Simulation summary

interstitial H near the interface of HfSiO4 on Si(001), 0.1 Å into the Si from interface 1, the upper (001) face of Si against HfSiO4, bonded to 1 O at charge +1, bonded to 1 Si at charge -1 by HISS (remark: one site in one model; a metastable level in HSE06; its rebonding leaves an atom further out short of a bond; its depth differs with its charge; the same calculation in HSE06 missed its lab check) → thermodynamic transition level ε(0/-1) relative to the Si valence band maximum 0.46 eV
an O vacancy with added OH near the interface of SiO2 on Si(001) (model 2), 0.8 Å into the Si from interface 1 by HISS (remark: one site in one model; one charge is only metastable; a lower structure may be missing; the same calculation in HSE06 missed its lab check) → thermodynamic transition level ε(+1/0) relative to the Si valence band maximum 1.58 eV, thermodynamic transition level ε(+1/-1) relative to the Si valence band maximum 1.42 eV
interstitial O near the interface of Hf0.5Zr0.5O2/SiO2 on Si(001), 1.5 Å into the amorphous SiO2 from interface 2, the first interface of SiO2 with Hf0.5Zr0.5O2, bonded to 1 O + 1 Si at charge 0, bonded to 2 Si at charge -2 by TASK (remark: one site in one model; one charge is only metastable; the defect moves or rebonds away from this site; not converged with the cell's size; its depth differs with its charge; the same calculation in HSE06 missed its lab check) → thermodynamic transition level ε(-1/-2) relative to the Si valence band maximum -2.08 eV
V_Si near the HfO$_2$/Si(001) interface, 8.5 Å into the Si from interface 2, the lower (001) face of Si against HfO2, at a site bonded to 4 Si by TASK (remark: one site in one model; a nearby site is lower; a lower state of another sort isn't counted; the same calculation in HSE06 missed its lab check) → thermodynamic transition level ε(-1/-2) relative to the Si valence band maximum 0.91 eV